Relaxed structures from a DFT study of Nb on Ga's site in Ga3AlP4 (P-43m)

They can include metastable forms and reference structures, such as a clean host or a free molecule. Learned potentials proposed many of the starting structures, and made any amorphous part.

A periodic cell (Al6Ga17NbP24, net moment 2 μB), relaxed in HSE06 with forces of up to 0.11 eV/Å left:
48
Lattice="-5.4595 -5.4595 5.4595 -5.4595 5.4595 5.4595 -5.4595 0 -10.9189" pbc="T T T"
P -6.821 -1.363 -9.551
P -6.869 1.312 -6.781
Ga -8.164 -2.732 -5.472
Al -5.458 -0.019 -5.444
Ga -8.211 2.727 -5.446
P -9.512 -4.142 -4.132
P -6.817 -1.377 -4.078
P -9.559 1.362 -4.084
P -4.086 1.357 -4.103
Nb -10.921 -2.72 -2.725
Ga -5.455 -2.728 -2.706
Ga -8.161 0.02 -2.729
Ga -2.726 -0.002 -2.73
Ga -10.916 2.731 -2.729
P -4.085 -1.361 -1.354
P -12.274 1.363 -1.375
P -6.801 1.38 -1.367
P -9.553 4.098 -1.367
P -9.504 -1.317 -1.315
Ga -8.164 -2.731 0.019
Al -10.914 0.021 0.014
Al -5.455 0.001 0
Ga -8.191 2.727 -0.008
P -12.265 -1.381 1.351
P -6.815 -1.354 1.376
P -9.556 1.381 1.378
P -4.09 1.357 1.36
P -6.828 4.097 1.353
Ga -10.9 -2.73 2.717
Ga -5.473 -2.73 2.741
Ga -13.624 -0.026 2.724
Ga -8.187 0.008 2.73
Ga -2.752 -0.028 2.735
Ga -5.458 2.732 2.706
P -6.827 -4.101 4.103
P -9.561 -1.354 4.083
P -4.11 -1.383 4.11
P -12.283 1.357 4.098
P -6.817 1.381 4.08
P -4.098 4.083 4.08
Ga -8.21 -2.729 5.438
Al -5.46 0.022 5.445
Al -5.457 5.441 5.446
Al -10.92 0.002 5.461
Ga -8.182 2.727 5.465
P -6.869 -1.317 6.775
P -9.571 1.38 6.826
Ga -8.212 0.02 8.187

A periodic cell (Al6Ga17NbP24, charge -1, net moment 3 μB), relaxed in HSE06 with forces of up to 0.12 eV/Å left:
48
Lattice="-5.4595 -5.4595 5.4595 -5.4595 5.4595 5.4595 -5.4595 0 -10.9189" pbc="T T T"
P -6.812 -1.347 -9.554
P -6.952 1.26 -6.689
Ga -8.158 -2.736 -5.482
Al -10.918 0.003 -5.453
Al -5.469 -0.026 -5.425
Ga -8.222 2.745 -5.429
P -9.495 -4.102 -4.156
P -6.819 -1.391 -4.067
P -9.57 1.37 -4.075
Nb -10.982 -2.836 -2.668
Ga -8.181 0.006 -2.724
Ga -2.728 0.004 -2.732
Ga -10.918 2.729 -2.726
P -6.831 -4.103 -1.355
P -4.088 -1.36 -1.355
P -9.524 -1.342 -1.363
P -12.259 1.359 -1.384
P -6.798 1.386 -1.377
P -9.556 4.114 -1.368
Ga -8.185 -2.703 -0.003
Al -16.35 0.002 -0.011
Al -10.891 -0.003 -0.019
Al -5.453 0.016 -0.001
Ga -8.189 2.736 -0.018
P -12.259 -1.368 1.35
P -6.823 4.105 1.349
P -9.544 -4.096 1.354
P -6.815 -1.349 1.369
P -9.555 1.382 1.367
P -4.079 1.365 1.356
Ga -10.897 -2.721 2.714
Ga -5.476 -2.732 2.737
Ga -13.637 -0.004 2.699
Ga -8.178 0.026 2.727
Ga -2.763 -0.037 2.742
Ga -5.452 2.737 2.705
Ga -10.918 2.72 2.755
P -6.83 -4.1 4.102
P -4.119 -1.393 4.109
P -9.551 -1.345 4.08
P -6.803 1.387 4.083
Ga -8.185 -2.7 5.45
Al -10.914 0.012 5.455
Ga -8.174 2.736 5.465
P -6.824 -1.336 6.79
P -9.563 1.382 6.826
Ga -8.178 0.002 8.164
P -9.551 -1.368 9.533

A periodic cell (Al6Ga17NbP24, charge -2, net moment 2 μB), relaxed in HSE06:
48
Lattice="-5.4595 -5.4595 5.4595 -5.4595 5.4595 5.4595 -5.4595 0 -10.9189" pbc="T T T"
P -6.816 -1.355 -9.551
P -6.931 1.279 -6.693
Ga -8.158 -2.744 -5.486
Al -10.919 0.002 -5.452
Al -5.46 -0.026 -5.43
Ga -8.224 2.737 -5.432
P -9.508 -4.093 -4.163
P -6.816 -1.396 -4.078
P -9.57 1.363 -4.072
Nb -10.967 -2.82 -2.67
Ga -8.176 0 -2.723
Ga -2.727 0.004 -2.732
Ga -10.918 2.719 -2.726
P -4.096 -1.347 -1.356
P -12.261 1.35 -1.387
P -6.797 1.39 -1.377
P -9.554 4.106 -1.37
P -9.516 -1.344 -1.348
Ga -8.171 -2.709 -0.001
Al -16.362 0 -0.009
Al -10.893 -0.002 -0.019
Al -5.455 0.02 0.001
Ga -8.185 2.744 -0.016
P -12.26 -1.369 1.344
P -9.54 -4.098 1.351
P -6.811 -1.34 1.375
P -9.552 1.382 1.364
P -4.082 1.358 1.365
P -6.817 4.112 1.354
Ga -10.895 -2.717 2.706
Ga -5.477 -2.729 2.744
Ga -13.646 -0.004 2.686
Ga -8.182 0.024 2.728
Ga -5.455 2.734 2.711
Ga -2.753 -0.032 2.754
Ga -10.914 2.722 2.751
P -6.833 -4.1 4.105
P -4.118 -1.391 4.112
P -9.559 -1.338 4.081
P -12.29 1.35 4.095
P -6.811 1.385 4.089
P -4.098 4.088 4.083
Ga -8.195 -2.704 5.453
Al -10.918 0.017 5.454
Ga -8.182 2.744 5.464
P -6.824 -1.348 6.783
P -9.565 1.385 6.827
Ga -8.183 -0.007 8.159

A periodic cell (Al6Ga17NbP24, charge -2), relaxed in HSE06 with forces of up to 0.12 eV/Å left:
48
Lattice="-5.4595 -5.4595 5.4595 -5.4595 5.4595 5.4595 -5.4595 0 -10.9189" pbc="T T T"
Ga -8.211 -0.025 -8.153
P -6.871 1.35 -6.804
Ga -8.169 -2.76 -5.477
Al -5.498 -0.011 -5.475
Ga -8.23 2.704 -5.46
P -9.536 -4.093 -4.12
P -6.818 -1.386 -4.096
P -9.578 1.345 -4.084
P -4.089 1.342 -4.123
Nb -10.944 -2.726 -2.732
Ga -5.475 -2.738 -2.714
Ga -8.187 -0.013 -2.725
Ga -2.741 -0.009 -2.738
Ga -10.927 2.717 -2.737
P -9.525 -1.371 -1.354
P -4.103 -1.369 -1.355
P -12.278 1.344 -1.394
P -6.813 1.38 -1.385
P -9.567 4.102 -1.384
Ga -8.172 -2.725 -0.001
Al -16.359 -0.001 0.004
Al -10.904 -0.018 -0.032
Al -5.472 0.003 -0.004
Ga -8.213 2.725 -0.025
P -12.276 -1.391 1.327
P -6.838 4.088 1.342
P -6.82 -1.363 1.381
P -1.367 -1.359 1.368
P -4.104 1.34 1.351
P -9.581 1.37 1.362
Ga -10.912 -2.738 2.687
Ga -13.646 -0.018 2.671
Ga -8.201 0.008 2.718
Ga -5.463 2.72 2.699
Ga -5.485 -2.739 2.75
P -6.85 -4.117 4.101
P -9.58 -1.364 4.061
P -4.122 -1.394 4.113
P -12.293 1.338 4.094
P -6.821 1.366 4.079
P -4.123 4.078 4.081
Ga -8.224 -2.725 5.435
Al -10.929 0.001 5.448
Al -5.487 -0.016 5.469
Ga -8.184 2.728 5.466
P -6.876 -1.364 6.785
P -9.584 1.379 6.823
Ga -8.21 -0.01 8.163

A periodic cell (Al6Ga17NbP24, charge -2, net moment 4 μB), relaxed in HSE06:
48
Lattice="-5.4595 -5.4595 5.4595 -5.4595 5.4595 5.4595 -5.4595 0 -10.9189" pbc="T T T"
P -6.934 1.298 -6.749
Al -10.916 -5.447 -5.458
Ga -8.157 -2.775 -5.485
Al -5.484 0 -5.466
Ga -8.243 2.695 -5.453
P -9.492 -4.122 -4.165
P -6.819 -1.396 -4.099
P -9.584 1.329 -4.078
P -4.09 1.351 -4.115
Nb -10.952 -2.764 -2.718
Ga -5.473 -2.738 -2.716
Ga -8.182 -0.024 -2.725
Ga -2.743 -0.011 -2.739
Ga -10.928 2.707 -2.74
P -4.106 -1.363 -1.355
P -12.266 1.325 -1.404
P -6.813 1.389 -1.388
P -9.566 4.106 -1.385
P -9.483 -1.355 -1.314
Ga -8.169 -2.72 0.015
Al -10.904 -0.029 -0.021
Al -5.479 0.009 -0.004
Ga -8.208 2.735 -0.028
P -12.288 -1.396 1.328
P -4.103 1.351 1.346
P -6.836 4.101 1.337
P -1.373 -1.355 1.369
P -6.81 -1.35 1.395
P -9.573 1.379 1.357
Ga -10.916 -2.725 2.689
Ga -5.481 -2.737 2.75
Ga -13.641 -0.007 2.686
Ga -8.193 0.029 2.721
Ga -5.466 2.728 2.697
Ga -2.771 -0.02 2.751
P -9.585 -1.344 4.046
P -6.852 -4.11 4.095
P -4.113 -1.411 4.113
P -12.296 1.35 4.098
P -6.813 1.38 4.084
P -4.124 4.075 4.083
Ga -8.231 -2.722 5.423
Al -10.922 0.006 5.444
Al -5.481 -0.032 5.463
Ga -8.183 2.734 5.464
P -6.905 -1.357 6.74
P -9.579 1.383 6.821
Ga -8.211 -0.024 8.156

A periodic cell (Al6Ga17NbP24, charge -1, net moment 1 μB), relaxed in HSE06:
48
Lattice="-5.4595 -5.4595 5.4595 -5.4595 5.4595 5.4595 -5.4595 0 -10.9189" pbc="T T T"
P -6.826 -1.359 -9.547
Ga -8.202 -0.026 -8.145
P -9.577 -1.389 -6.798
P -6.851 1.331 -6.782
Ga -8.164 -2.747 -5.467
Al -5.461 -0.013 -5.455
Ga -8.209 2.714 -5.452
Al -10.912 5.449 -5.461
P -9.528 -4.121 -4.13
P -6.81 -1.374 -4.087
P -9.559 1.36 -4.077
Nb -10.922 -2.721 -2.726
Ga -5.46 -2.729 -2.712
Ga -8.162 0.011 -2.715
Ga -2.727 0 -2.729
Ga -10.917 2.73 -2.731
P -4.093 -1.359 -1.353
P -12.273 1.36 -1.383
P -6.793 1.388 -1.372
P -9.549 4.1 -1.373
P -9.514 -1.33 -1.331
Ga -8.163 -2.719 0.001
Al -10.91 0.008 -0.006
Al -5.458 0.008 0.007
Ga -8.19 2.73 -0.012
P -9.533 -4.103 1.348
P -12.257 -1.387 1.343
P -6.818 -1.356 1.381
P -4.086 1.347 1.369
P -9.561 1.379 1.371
P -6.821 4.098 1.355
Ga -10.892 -2.729 2.704
Ga -13.633 -0.022 2.686
Ga -8.187 0.014 2.729
Ga -5.452 2.729 2.711
Ga -5.482 -2.729 2.755
P -6.839 -4.103 4.113
P -9.558 -1.354 4.079
P -12.284 1.348 4.091
P -6.813 1.38 4.087
P -4.104 4.086 4.088
Ga -8.209 -2.717 5.456
Al -10.918 0.008 5.455
Al -5.464 0.01 5.465
Ga -8.184 2.73 5.47
P -6.86 -1.329 6.788
P -9.581 1.389 6.831
Ga -8.212 0.011 8.171

A periodic cell (Al6Ga17NbP24, charge +2), relaxed in DD-RSH-CAM:
48
Lattice="-5.4595 -5.4595 5.4595 -5.4595 5.4595 5.4595 -5.4595 0 -10.9189" pbc="T T T"
P -6.829 1.348 -6.815
Ga -8.147 -2.676 -5.499
Al -5.405 -0.016 -5.436
Ga -8.227 2.783 -5.421
P -9.554 -4.102 -4.096
P -6.803 -1.36 -4.1
P -9.557 1.361 -4.099
P -4.094 1.365 -4.082
Ga -8.134 0.043 -2.775
Nb -10.921 -2.707 -2.721
Ga -2.727 -0.017 -2.73
Ga -10.916 2.741 -2.731
Ga -5.453 2.726 -2.716
P -4.09 -1.366 -1.36
P -12.276 1.365 -1.36
P -6.81 1.359 -1.35
P -9.553 4.083 -1.355
P -9.53 -1.338 -1.34
Ga -8.14 -2.78 0.044
Al -10.944 0.034 0.035
Al -5.452 -0.013 -0.009
Al -0.051 -0.014 -0.022
Ga -8.18 2.719 0.008
P -12.27 -1.36 1.369
P -6.813 -1.353 1.359
P -9.541 1.355 1.365
P -4.115 1.364 1.364
P -6.823 4.093 1.36
Ga -5.46 -2.734 2.715
Ga -8.186 -0.014 2.73
Ga -2.763 -0.037 2.669
Ga -10.892 2.728 2.729
Ga -5.479 2.728 2.728
Ga -13.611 -0.035 2.79
P -6.82 -4.094 4.082
P -9.561 -1.352 4.1
P -4.106 -1.362 4.094
P -12.257 1.366 4.095
P -6.83 1.355 4.094
P -4.115 4.101 4.101
Ga -8.234 -2.781 5.413
Al -5.43 0.033 5.426
Ga -8.193 2.718 5.449
Al -10.924 -0.012 5.468
P -6.841 -1.343 6.802
P -9.562 1.358 6.809
P -6.821 4.082 6.813
Ga -8.239 0.043 8.233

A periodic cell (Al6Ga17NbP24, charge +1, net moment 1 μB), relaxed in DD-RSH-CAM:
48
Lattice="-5.4595 -5.4595 5.4595 -5.4595 5.4595 5.4595 -5.4595 0 -10.9189" pbc="T T T"
P -6.852 1.312 -6.819
Ga -8.158 -2.708 -5.485
Al -5.417 -0.016 -5.453
Ga -8.205 2.751 -5.442
P -9.515 -4.141 -4.1
P -6.8 -1.363 -4.107
P -9.553 1.359 -4.103
Ga -8.129 0.041 -2.763
Nb -10.913 -2.72 -2.725
Ga -2.72 -0.016 -2.735
Ga -10.911 2.733 -2.734
P -4.088 -1.368 -1.366
P -9.493 -1.32 -1.358
P -12.27 1.36 -1.364
P -6.792 1.371 -1.363
P -9.542 4.083 -1.363
Ga -8.148 -2.763 0.016
Al -10.919 0.016 0.012
Al -5.448 -0.008 -0.012
Al -0.025 -0.013 -0.012
Ga -8.173 2.721 -0.001
P -9.541 -4.103 1.361
P -12.249 -1.379 1.352
P -6.813 -1.355 1.353
P -9.539 1.356 1.359
P -4.102 1.352 1.362
P -6.811 4.09 1.359
Ga -10.89 -2.734 2.729
Ga -5.472 -2.735 2.721
Ga -13.603 -0.043 2.75
Ga -8.18 -0.009 2.726
Ga -2.758 -0.046 2.703
Ga -10.897 2.725 2.723
Ga -5.459 2.725 2.727
P -6.82 -4.103 4.091
P -9.549 -1.355 4.097
P -4.115 -1.381 4.101
P -12.256 1.353 4.088
P -6.819 1.357 4.091
P -4.103 4.099 4.1
Ga -8.211 -2.762 5.434
Al -5.443 0.015 5.44
Ga -8.187 2.719 5.45
Al -10.915 -0.008 5.463
P -6.865 -1.323 6.812
P -9.569 1.372 6.813
P -6.819 4.083 6.813
Ga -8.231 0.04 8.211

A periodic cell (Al6Ga17NbP24, net moment 2 μB), relaxed in DD-RSH-CAM with forces of up to 0.17 eV/Å left:
48
Lattice="-5.4595 -5.4595 5.4595 -5.4595 5.4595 5.4595 -5.4595 0 -10.9189" pbc="T T T"
P -6.818 -1.36 -9.553
P -6.856 1.315 -6.784
Ga -8.168 -2.733 -5.469
Al -5.458 -0.019 -5.444
Ga -8.207 2.726 -5.449
P -9.524 -4.139 -4.13
P -6.815 -1.375 -4.081
P -9.561 1.361 -4.088
P -4.089 1.355 -4.105
Nb -10.92 -2.719 -2.724
Ga -5.455 -2.728 -2.706
Ga -8.164 0.017 -2.729
Ga -2.726 -0.002 -2.73
Ga -10.916 2.731 -2.729
P -4.088 -1.359 -1.35
P -12.273 1.361 -1.37
P -6.8 1.375 -1.365
P -9.556 4.101 -1.365
P -9.516 -1.319 -1.318
Ga -8.168 -2.73 0.015
Al -10.914 0.021 0.014
Al -5.455 0.001 0
Ga -8.191 2.726 -0.009
P -12.263 -1.377 1.349
P -6.825 4.099 1.35
P -6.813 -1.352 1.372
P -9.559 1.378 1.376
P -4.091 1.354 1.357
Ga -10.901 -2.73 2.718
Ga -5.472 -2.73 2.74
Ga -13.628 -0.024 2.722
Ga -8.187 0.007 2.73
Ga -2.749 -0.026 2.737
Ga -5.458 2.732 2.706
P -6.824 -4.103 4.106
P -9.562 -1.352 4.087
P -4.112 -1.379 4.112
P -12.281 1.354 4.101
P -6.814 1.379 4.083
P -4.1 4.086 4.082
Ga -8.206 -2.728 5.442
Al -5.459 0.021 5.446
Al -5.457 5.442 5.447
Al -10.92 0.003 5.46
Ga -8.182 2.727 5.466
P -6.857 -1.319 6.778
P -9.572 1.375 6.825
Ga -8.208 0.017 8.188

A periodic cell (Al6Ga17NbP24, charge -2, net moment 2 μB), relaxed in DD-RSH-CAM:
48
Lattice="-5.4595 -5.4595 5.4595 -5.4595 5.4595 5.4595 -5.4595 0 -10.9189" pbc="T T T"
P -6.812 -1.352 -9.553
P -6.921 1.276 -6.691
Ga -8.161 -2.744 -5.485
Al -10.919 0.004 -5.457
Al -5.456 -0.028 -5.426
Ga -8.22 2.737 -5.434
P -9.518 -4.095 -4.164
P -6.815 -1.395 -4.079
P -9.572 1.361 -4.079
Nb -10.97 -2.821 -2.67
Ga -8.18 -0.002 -2.726
Ga -2.728 0.002 -2.732
Ga -10.919 2.718 -2.726
P -4.099 -1.345 -1.354
P -12.26 1.348 -1.38
P -6.798 1.383 -1.375
P -9.557 4.109 -1.368
P -9.525 -1.343 -1.348
Ga -8.175 -2.708 -0.003
Al -10.892 0 -0.015
Al -5.455 0.019 0.001
Ga -8.184 2.744 -0.017
P -12.26 -1.364 1.344
P -9.543 -4.098 1.352
P -6.809 -1.339 1.371
P -9.551 1.38 1.362
P -4.083 1.357 1.361
P -6.815 4.114 1.352
Ga -10.898 -2.716 2.709
Ga -5.474 -2.729 2.741
Ga -13.649 -0.001 2.688
Ga -8.181 0.021 2.728
Ga -5.455 2.735 2.711
Ga -2.751 -0.029 2.751
Ga -10.913 2.721 2.751
P -6.83 -4.1 4.105
P -4.118 -1.387 4.112
P -9.561 -1.336 4.086
P -12.29 1.349 4.098
P -6.81 1.384 4.091
P -4.099 4.09 4.086
Ga -8.192 -2.704 5.453
Al -10.918 0.016 5.455
Ga -8.181 2.746 5.464
P -6.815 -1.346 6.782
P -9.563 1.378 6.824
Ga -8.179 -0.009 8.162
Al -10.906 0 10.907

A periodic cell (Al6Ga17NbP24, charge -2), relaxed in DD-RSH-CAM with forces of up to 0.18 eV/Å left:
48
Lattice="-5.4595 -5.4595 5.4595 -5.4595 5.4595 5.4595 -5.4595 0 -10.9189" pbc="T T T"
P -6.823 -1.355 -9.553
Ga -8.207 -0.022 -8.151
P -6.86 1.354 -6.805
Ga -8.172 -2.76 -5.476
Al -5.497 -0.011 -5.475
Ga -8.227 2.705 -5.461
P -9.549 -4.086 -4.118
P -6.816 -1.384 -4.098
P -9.581 1.344 -4.088
P -4.092 1.34 -4.125
Nb -10.945 -2.727 -2.73
Ga -5.475 -2.739 -2.713
Ga -8.191 -0.017 -2.727
Ga -2.741 -0.009 -2.738
Ga -10.927 2.717 -2.737
P -9.537 -1.374 -1.358
P -4.105 -1.366 -1.352
P -12.275 1.341 -1.389
P -6.812 1.373 -1.383
P -9.57 4.106 -1.383
Ga -8.177 -2.724 -0.004
Al -16.358 0 0.005
Al -10.903 -0.017 -0.032
Al -5.471 0.003 -0.004
Ga -8.213 2.725 -0.028
P -12.274 -1.386 1.325
P -4.103 1.337 1.349
P -6.836 4.09 1.339
P -6.819 -1.362 1.376
P -9.583 1.368 1.36
Ga -10.913 -2.738 2.688
Ga -5.484 -2.739 2.749
Ga -13.651 -0.015 2.669
Ga -8.202 0.007 2.718
Ga -5.462 2.72 2.698
P -6.846 -4.119 4.103
P -9.582 -1.362 4.067
P -4.125 -1.39 4.115
P -12.293 1.334 4.096
P -6.819 1.364 4.081
P -4.125 4.081 4.084
Ga -8.219 -2.725 5.437
Al -10.93 0.001 5.449
Al -5.488 -0.016 5.468
Ga -8.184 2.727 5.468
P -6.863 -1.368 6.788
P -9.585 1.374 6.822
Ga -8.205 -0.013 8.164

A periodic cell (Al6Ga17NbP24, charge -2, net moment 4 μB), relaxed in DD-RSH-CAM:
48
Lattice="-5.4595 -5.4595 5.4595 -5.4595 5.4595 5.4595 -5.4595 0 -10.9189" pbc="T T T"
P -6.924 1.298 -6.746
Ga -8.159 -2.773 -5.486
Al -5.481 -0.002 -5.462
Ga -8.241 2.697 -5.452
P -9.5 -4.124 -4.168
P -6.818 -1.393 -4.102
P -9.587 1.327 -4.083
P -4.094 1.349 -4.117
Nb -10.952 -2.771 -2.718
Ga -5.473 -2.739 -2.716
Ga -8.185 -0.024 -2.726
Ga -2.743 -0.012 -2.739
Ga -10.928 2.707 -2.74
P -4.11 -1.36 -1.352
P -12.264 1.323 -1.398
P -6.812 1.382 -1.384
P -9.571 4.109 -1.38
P -9.498 -1.354 -1.316
Ga -8.173 -2.72 0.012
Al -10.906 -0.025 -0.018
Al -5.479 0.007 -0.006
Ga -8.208 2.735 -0.028
P -12.286 -1.39 1.327
P -4.106 1.348 1.342
P -6.832 4.103 1.334
P -1.369 -1.352 1.364
P -6.809 -1.346 1.388
P -9.575 1.375 1.354
Ga -10.917 -2.725 2.692
Ga -5.48 -2.736 2.746
Ga -13.644 -0.006 2.69
Ga -8.194 0.026 2.722
Ga -2.767 -0.017 2.747
Ga -5.466 2.728 2.697
P -6.847 -4.113 4.096
P -4.115 -1.403 4.114
P -9.587 -1.341 4.054
P -12.294 1.347 4.101
P -6.811 1.377 4.087
P -4.125 4.079 4.086
Ga -8.226 -2.723 5.426
Al -10.923 0.005 5.445
Al -5.459 -5.45 5.457
Al -5.48 -0.027 5.459
Ga -8.184 2.734 5.464
P -6.891 -1.355 6.744
P -9.581 1.377 6.817
Ga -8.208 -0.024 8.158

A periodic cell (Al6Ga17NbP24, charge -1, net moment 1 μB), relaxed in DD-RSH-CAM with forces of up to 0.13 eV/Å left:
48
Lattice="-5.4595 -5.4595 5.4595 -5.4595 5.4595 5.4595 -5.4595 0 -10.9189" pbc="T T T"
P -6.822 -1.357 -9.551
Ga -8.198 -0.027 -8.146
P -9.581 -1.385 -6.796
P -6.841 1.331 -6.781
Ga -8.169 -2.746 -5.466
Al -5.459 -0.015 -5.453
Ga -8.205 2.718 -5.454
Al -10.913 5.448 -5.462
P -9.541 -4.116 -4.129
P -6.809 -1.374 -4.09
P -9.561 1.36 -4.084
Nb -10.923 -2.72 -2.721
Ga -5.459 -2.729 -2.711
Ga -8.165 0.009 -2.72
Ga -2.727 0 -2.729
Ga -10.917 2.729 -2.731
P -4.096 -1.355 -1.351
P -12.272 1.358 -1.378
P -6.793 1.381 -1.37
P -9.553 4.101 -1.369
P -9.521 -1.329 -1.329
Ga -8.165 -2.723 -0.001
Al -10.91 0.012 -0.004
Al -5.456 0.008 0.006
Ga -8.19 2.731 -0.013
P -9.537 -4.106 1.346
P -12.253 -1.382 1.342
P -6.817 -1.351 1.375
P -4.086 1.343 1.368
P -9.562 1.378 1.369
P -6.819 4.102 1.352
Ga -10.891 -2.729 2.707
Ga -13.639 -0.022 2.685
Ga -8.188 0.013 2.73
Ga -5.452 2.729 2.71
Ga -5.482 -2.728 2.752
P -6.834 -4.105 4.115
P -9.559 -1.351 4.086
P -12.284 1.342 4.09
P -6.812 1.379 4.089
P -4.105 4.088 4.09
Ga -8.205 -2.72 5.458
Al -10.92 0.009 5.455
Al -5.464 0.012 5.462
Ga -8.185 2.731 5.47
P -6.848 -1.331 6.788
P -9.582 1.384 6.829
Ga -8.208 0.009 8.172

A periodic cell (Al6Ga17NbP24, charge -1, net moment 3 μB), relaxed in DD-RSH-CAM:
48
Lattice="-5.4595 -5.4595 5.4595 -5.4595 5.4595 5.4595 -5.4595 0 -10.9189" pbc="T T T"
P -6.815 -1.342 -9.556
P -6.926 1.278 -6.699
Ga -8.157 -2.734 -5.487
Al -10.915 0.003 -5.452
Al -5.466 -0.022 -5.425
Ga -8.219 2.739 -5.429
P -9.487 -4.127 -4.181
P -6.821 -1.385 -4.076
P -9.57 1.362 -4.075
Nb -10.953 -2.83 -2.696
Ga -5.46 -2.735 -2.709
Ga -8.184 -0.001 -2.72
Ga -2.728 0.002 -2.73
Ga -10.916 2.733 -2.73
P -4.096 -1.357 -1.351
P -12.256 1.358 -1.387
P -6.804 1.384 -1.372
P -9.557 4.117 -1.365
P -9.532 -1.334 -1.342
Ga -8.181 -2.707 0.003
Al -10.906 -0.001 -0.013
Al -5.459 0.016 -0.004
Ga -8.192 2.736 -0.012
P -6.818 4.106 1.349
P -9.545 -4.099 1.354
P -12.26 -1.371 1.351
P -6.813 -1.343 1.37
P -9.564 1.378 1.364
P -4.088 1.357 1.35
Ga -10.899 -2.723 2.719
Ga -5.474 -2.73 2.736
Ga -13.633 -0.007 2.705
Ga -8.181 0.03 2.729
Ga -2.758 -0.026 2.746
Ga -5.451 2.734 2.707
P -6.83 -4.1 4.104
P -4.118 -1.386 4.112
P -9.558 -1.338 4.084
P -12.283 1.354 4.11
P -6.8 1.383 4.091
P -4.094 4.089 4.079
Ga -8.193 -2.704 5.45
Al -10.913 0.015 5.462
Ga -8.176 2.735 5.465
P -6.827 -1.332 6.782
P -9.562 1.379 6.827
Ga -8.18 -0.004 8.17
Al -10.901 -0.006 10.899
